Computed values

| Crystal | Symmetry | System | Theory | Theoretical band gap [eV] |
|---|---|---|---|---|
| Ge7Si | Cm | +2.25% uniaxial strain along [100], other dimensions held | r2SCAN | 0.3 |